compound; space group; case; functional; remark; result
initially bare TiN(100), after adsorbing 5.6 S per nm²; -; 0.71 nm² cell; r2SCAN+rVV10; a rebuilt layer, which a real surface needn't reach; "E_vac − EF 5.95 eV; work function shift with respect to the unmodified surface 3.15 eV"
Ir atom dissolved interstitially in amorphous Y₂O₃; -; charge +1, mean over cells; DD-PBE0 on r2SCAN geometries; "not checked against measurements; a learned potential made the glass; a lower path may be missing"; migration barrier over 10 Å from the lowest-energy site 4.02 eV
a-SiO₂ terminated by OH at an areal density of 4.1 nm⁻²; -; gain peak (mostly the O-H stretch of hydrogen-bonded OH bonded to Si) in the infrared difference spectrum (after less before, reacting groups only, field normal to the surface, 20 cm-1 line width) of the step O-H* + O-Ru(C5H5)* → (O)2Ru* + CpH (earlier: RuCp2 binds at O-H and loses Cp as CpH), 1.5 nm² cell; r2SCAN+rVV10; "not checked against measurements; one small patch, and a learned potential made the glass; the product may have lower forms"; IR intensity gain per cell, expressed as a single line of equal peak height 2.0 km/mol
amorphous In-Ga-Zn-O (In:Ga:Zn = 1:1:2); -; O atom (neighbours Zn at 1.89 Å (which has 4 O), Zn at 1.91 Å (4 O), In at 2.13 Å (6 O)), defect-free, quenched sample 8, 1 eV broadening, energy scale calibrated to ZnO's measured peak; r2SCAN with a full core hole; "not checked against measurements; a learned potential made the glass"; "O K-edge absorption cross section at the 1st of 2 peaks 0.98 Mb; oxygen K-edge photoabsorption cross section at peak 2 of 2 1.02 Mb"
amorphous InZnO_x (In/Zn = 1/2); -; "O atom (bonded to 2 In and 2 Zn; to 2 In and 3 Zn without the defect; 4.00 Å from the defect) at an O vacancy with one H 2.6 Å away (charge -1; as H on metal; the missing O was bonded to 2 In and 1 Zn; the metals nearest to the vacant site are Zn at 1.7 Å, In at 1.7 Å, In at 1.9 Å, In at 3.2 Å and Zn at 3.7 Å)"; HSE06 on r2SCAN geometries; "such values missed their lab check; a learned potential made the glass; metals trap two of the electrons, and in HSE06 such forms are almost never as stable as charge +1"; ¹⁷O QCC (C_Q) 2.29 MHz
the reaction MoOCl4* → MoOCl3* + Cl* on Mo(110) precovered with 8.0 Cl per nm²; -; 1.12 nm² cell; rev-vdW-DF2; "this method missed its lab check on clean surfaces' barriers; the layer rearranges into a higher form than its reference, and a lower one may exist; only an estimate, as no saddle converged"; reverse reaction barrier with respect to separately adsorbed products 0.65 eV
4H-SiC(0001):H; -; "reaction SiH4(g) + H* → SiH3* + H2(g) (exchange with a surface group; the molecule's Si atom gives one of its own H atoms to the leaving group, and takes the surface's) at a surface Si atom, 0.98 nm² cell"; ωB97M-V//r2SCAN+rVV10 with a CCSD(T) cluster correction; "not checked against measurements; the path's product lies well above the lowest"; "reaction energy from separated reactants to separated products 1.94 eV; E(adsorbed products) − E(separated reactants), before desorption 1.89 eV; energy needed to release the adsorbed product into the gas phase 0.05 eV"
diamond-cubic Ge; Fd-3m; interstitial P, charge -1, no free-carrier scattering; PBEsol (partly with r2SCAN force constants) + T-matrix and Boltzmann transport; "the same calculation in r2SCAN missed its lab check on dopants that give free carriers; rough, as its electronic state depends on the k-points; the host's gap nearly or wholly closes in this functional; rough, as an atom is too loosely held to be harmonic; sensitive to a small gap between the defect's levels"; "defect concentration nd that lowers κL by 10% at 300 K 3.2e+18 per cm³; defect concentration nd that lowers κL by 50% at 300 K 6.9e+19 per cm³"
monoclinic hafnium oxide; -; complex formed by a S substitutional on O and an In substitutional on Hf (S_O–In_Hf), charge 0, spin 1/2, on the O site with 3 Hf at a mean 2.08 Å, about C1 symmetry, nucleus: Hf with 7 O at 2.07 to 2.24 Å and 1 S at 2.82 Å, 2.82 Å from the atom with the most spin; DD-PBE0 on HSE06 geometries; this charge is never the stable one; atomic spin population (Voronoi partitioning) -0.009 electrons
Si(111):H (1 H per top Si) after H → I exchange at 0.9 sites/nm²; -; recoil ejection of SiI from the surface, kick along the outward normal to the group SiI as a whole, which has 3 Si-Si bonds to the surface and whose Si lies 2.49 Å below the highest atom, 1.15 nm² cell at 0 K; RPBE on r2SCAN geometries; the same calculation in r2SCAN missed its lab check on differences between elements' cohesive energies; energy cost of removing a neutral SiI group with both fragment and surface held rigid 5.32 eV
Hf-substituted wurtzite Al₀.₇₅Sc₀.₂₅N (cation-site fraction 6.25%) with compensating cation vacancies (cation-site fraction 2.08%); -; (0001) film at +1% biaxial strain, one quasi-random Al32Sc12Hf3N48 cell, lowest unconstrained path found for polarization reversal in 48 formula units; r²SCAN; not checked against measurements; ferroelectric switching barrier 41.7 meV per formula unit
gas-phase dissociation HfCl3(hmds)⁻ → HfCl2(hmds) + Cl⁻; -; hmds: bis(trimethylsilyl)amido; ωB97M-V//ωB97X-D3(BJ); not checked against measurements; ΔE of dissociation at 0 K 2.59 eV
LiF(100); -; ligand transfer F* + CH3COCl → Cl* + CH3COF, which hands Cl to a top Li atom (originally bonded to 5 F), 1.18 nm² cell; r2SCAN+rVV10; "this method missed its lab check on barriers; a lower path may exist; the saddle may be that of another motion"; "energy barrier from the adsorbed state 1.27 eV; TS energy relative to separated reactants 0.84 eV; Ea,rev (from the adsorbed products) 1.24 eV; overall barrier including desorption (largest rise from any state to a later one) 1.27 eV"
As₂Se₃ in the amorphous state; -; reaction Se-Se + H2O → Se-OH + H-Se of one molecule with one Se-Se bond, at one 2.46 Å bond picked for a low transition state, with the attacked Se bonded to 1 As and 1 Se, and the leaving Se to 1 As and 1 Se at an angle of 80° to the bond; r2SCAN+rVV10; "this method missed its lab check on reaction energies; a learned potential made the glass"; energy of the product minus that of the free molecule plus the empty glass 1.02 eV
HBr on unpassivated GaSb(110); -; coverage 0.63 per nm², reacted: split into Br (on Ga) and H (on Sb), 1 Br-H bond opened; RPBE-D3//r2SCAN+rVV10; "the same calculation in r2SCAN+rVV10 missed its lab check; other products may be lower"; reactive adsorption energy from the gas (negative if exothermic) -0.93 eV
wurtzite GaN; P63mc; Li on Ga's site next to S on N's site, net spin 2 μB at charge +1 and 1 μB at charge 0; HISS; "from an extrapolated curve; such barriers missed their lab check, and real ones can be far lower"; classical activation energy for electron capture at charge +1, from the CC diagram 1.69 eV
amorphous In-Ga-Zn-O (In:Ga:Zn = 2:1:3); -; "O atom (bonded to 2 In, 1 Ga and 1 Zn; 2.86 Å from the defect) at interstitial H (charge +1; as a hydroxyl; nearest metals Zn at 2.4 Å, Ga at 2.4 Å, In at 2.4 Å, Zn at 2.6 Å and In at 2.7 Å)"; r²SCAN; "such values missed their lab check; a learned potential made the glass; includes a lasting rearrangement of the glass"; "¹⁷O QCC (C_Q) 3.39 MHz; asymmetry parameter η of the electric field gradient tensor 0.31"
amorphous In-Ga-Zn oxide (In:Ga:Zn = 1:4:1); -; "Ga atom (with a share of the trapped electrons; neighbours O at 1.88, 1.90, 2.05 and 2.14 Å; nearest metal Ga at 2.44 Å; 3.93 Å from the defect) at an O vacancy holding one H (charge -1; as H on metal; the missing O was bonded to 1 In, 2 Ga and 1 Zn; nearest metals Ga at 1.7 Å, Zn at 2.1 Å, In at 2.3 Å, Ga at 2.6 Å and Ga at 3.4 Å)"; HSE06 ΔSCF on r2SCAN geometries; "not checked against measurements; a learned potential made the glass; metals trap two of the electrons, and in HSE06 such forms are almost never as stable as charge +1; includes a lasting rearrangement of the glass; without the cell's charged background, about 0.2 eV higher per unit of positive charge"; ΔBE(Ga 2p) relative to the Ga mean in the defect-free film -0.47 eV
GeS₂ in the amorphous state; -; one triplet O2 molecule, at one cell's lowest site, centred 3.28 Å from the nearest atom of the undisturbed glass, closest contact O to S 3.15 Å; PBE0-D3(BJ) on r2SCAN+rVV10 geometries; "not checked against measurements; a learned potential made the glass; the search can miss sites where the gas takes an electron or reacts"; gas insertion energy E_ins (w.r.t. the free gas, negative for binding) -0.17 eV
amorphous In-Ga-Zn-O (In:Ga:Zn = 1:2:1); -; "In atom (neighbours O at 2.08, 2.20, 2.23 and 2.31 Å; nearest metal Ga at 2.91 Å; 1.47 Å from the defect) with the most spin in its sphere at an O vacancy with one H 3.8 Å away (charge 0; as H on metal; the missing O was bonded to 1 In and 2 Ga; the metals nearest to the vacant site are In at 1.5 Å, Ga at 1.8 Å, Zn at 2.3 Å, Ga at 2.8 Å and Zn at 3.7 Å)"; HSE06 on r2SCAN geometries; "a learned potential made the glass; this form is never the stable one in HSE06"; "s contribution to the local spin moment in the PAW sphere 0.116 electrons; p spin population ρp inside the atom's PAW sphere 0.076 electrons; atomic d spin population ρd within the PAW radius 0.008 electrons"
reaction Al(CH3CH(CH2)CH3)2(acac)* → Al(CH3CH(CH2)CH3)(acac)* + CH3CH(CH2)CH3* on Al/Cu-terminated η2-CuAl(001) (axes b < c < a); -; acac: acetylacetonate; rev-vdW-DF2; this method puts whole depositions too far uphill; reaction energy at infinite separation of the adsorbed species -0.65 eV
F-terminated α-Al₂O₃(0001) (15.3 F/nm²); -; reaction Al* + 3 F* + 2 CF3COOH(g) → Al vacancy + AlF(CF3COO)2(g) + 2 HF(g) at a top Al atom (originally bonded to 3 O and 3 F), 1.37 nm² cell; rev-vdW-DF2//r2SCAN+rVV10; r2SCAN+rVV10 missed its lab check on which materials etch; overall reaction energy per atom removed 4.05 eV
amorphous InZnO_x (In/Zn = 1/3); -; Zn atom (bonded to 4 O at 1.95 to 2.05 Å), defect-free, quenched sample 6; HSE06 on r2SCAN geometries; "such values missed their lab check; a learned potential made the glass"; ⁶⁷Zn C_Q 18.5 MHz
gas-phase dissociative electron attachment e⁻ + MnCp(CO)(NCMe) → Mn(CO)(NCMe) + Cp⁻; -; NCMe: acetonitrile; r2SCAN-D4//ωB97X-D3(BJ); "not checked against measurements; a ground state's spin is unsure"; thermodynamic energy threshold E_thr at 0 K 1.42 eV